Computed values

Task: estimate the PBEsol result for a neutral yttrium-on-platinum antisite defect (Y_{Pt}) (next to 4 Cu, 5 Pt and 3 Y) in Y2Pt5Cu5 in Pmmm (24-atom simulation cell).
Answer: density of states within about 0.4 eV of the Fermi energy 0.421 states/eV per atom

Task: estimate the PET-OMat-S (machine-learned potential) result for a neutral tellurium-on-lead antisite defect (Te_{Pb}) (next to 6 Se) in Pb8SSe6Te in Cmmm (pure-element reservoirs, 32-atom supercell).
Answer: energy of formation 1.94 eV

Task: estimate the r2SCAN+rVV10 result for GeAs2Te4 in R-3m.
Answer: average volume per atom 27.7 Å3/atom

Task: estimate the TM result for a neutral vacancy on the tantalum sublattice (V_{Ta}) in Ti3Ta2Ge3 in P6_3/mcm (pure-element reservoirs, 32-atom supercell) (remark: doubtful: it includes the strain energy of another functional's geometry).
Answer: energy of formation 1.80 eV

Q: What does PBEsol give for a (010)-oriented TiAl2 surface in Pmmn (7.5 Å slab)?
A: The density of states within about 0.2 eV of the Fermi energy is 0.797 states/eV per atom.

Q: What does optB88-vdW give for a thin film exposing the (11-20) face of TiMoC (about 8 Å thick, with hafnium in place of the outermost titanium)?
A: The workfunction is 3.35 eV.

Q: What does HSEsol give for a 2D slab of AlGeTe3?
A: The E_vac − E_CBM is 3.92 eV.

Q: What does r2SCAN give for substitutional bismuth on the cadmium site (Bi_{Cd}) (next to 2 S and 2 Se) in Cd4S3Se in P-4m2 (substituted fraction x = 1/16)?
A: The unit-cell parameter a is 4.216 Å, the unit-cell edge length c is 12.04 Å, the average distance from the impurity site to the 4 nearest atoms is 2.828 Å and the relative change in mean atomic volume is 2.039 %.